gaseous RuOCl2, name: dichlorooxoruthenium / ωB97M-V without VV10//ωB97X-D3(BJ) (remark: not checked against measurements; a ground state's spin is unsure) / mean static electronic polarisability: 10.4 Å³
gaseous Mo(CO)5(CNMe), name: pentacarbonyl(methyl isocyanide)molybdenum / ωB97M-V without VV10//ωB97X-D3(BJ) (remark: not checked against measurements) / mean static electronic polarisability: 24.5 Å³
gaseous YI3, name: yttrium triiodide / ωB97M-V without VV10//ωB97X-D3(BJ) (remark: not checked against measurements) / mean static electronic polarisability: 21.9 Å³
gaseous MgF(OH), name: fluoro(hydroxo)magnesium / ωB97M-V without VV10//ωB97X-D3(BJ) (remark: not checked against measurements) / mean static electronic polarisability: 3.49 Å³
gaseous Mg(OAc), name: (acetato)magnesium / ωB97M-V without VV10//ωB97X-D3(BJ) (remark: not checked against measurements) / mean static electronic polarisability: 11.9 Å³
gaseous TaCl4(OPh), name: tetrachloro(phenoxo)tantalum / ωB97M-V without VV10//ωB97X-D3(BJ) (remark: not checked against measurements) / mean static electronic polarisability: 27.2 Å³
gaseous Ga(OSiH3), name: (siloxo)gallium / ωB97M-V without VV10//ωB97X-D3(BJ) (remark: not checked against measurements) / mean static electronic polarisability: 9.45 Å³
gaseous HCl, name: hydrogen chloride / ωB97M-V without VV10//ωB97X-D3(BJ) (remark: not checked against measurements) / mean static electronic polarisability: 2.62 Å³
gaseous SnF(NH2), name: amidofluorotin / ωB97M-V without VV10//ωB97X-D3(BJ) (remark: not checked against measurements) / mean static electronic polarisability: 7.50 Å³
gaseous Fe(chd)(CO)2, name: dicarbonyl(1,3-cyclohexadiene)iron / ωB97M-V without VV10//ωB97X-D3(BJ) (remark: not checked against measurements; a ground state's spin is unsure) / mean static electronic polarisability: 18.3 Å³
gaseous SnCl2(py), name: dichloro(pyridine)tin / ωB97M-V without VV10//ωB97X-D3(BJ) (remark: not checked against measurements) / mean static electronic polarisability: 20.3 Å³
gaseous SiF3(hfac), name: trifluoro(hexafluoroacetylacetonato)silane / ωB97M-V without VV10//ωB97X-D3(BJ) (remark: not checked against measurements) / mean static electronic polarisability: 14.0 Å³